## monoclinic Co₃Bi₂Te₂ (cobalt bismuth telluride) (C2/m, no. 12)
DFT (PBE) results
average of the 3 shortest interatomic distances from the Te site: 2.494 Å

## monoclinic PtPdTe₄ (platinum palladium telluride) (P2₁/c, no. 14)
rev-vdW-DF2 results
average of the 3 shortest interatomic distances from the Te site: 2.743 Å

## monoclinic FeNbTe₄ (iron niobium telluride) (P2/m, no. 10)
rev-vdW-DF2 results
average of the 3 shortest interatomic distances from the Te site: 2.702 Å

## monoclinic TaNb₃Te₈ (tantalum niobium telluride) (P2/m, no. 10)
PBE+D3(BJ) results
average of the 3 shortest interatomic distances from the Te site: 2.790 Å

## monoclinic indium(II) telluride (C2/m, no. 12)
PBE+D3(BJ) results
average of the 3 shortest interatomic distances from the Te site: 2.922 Å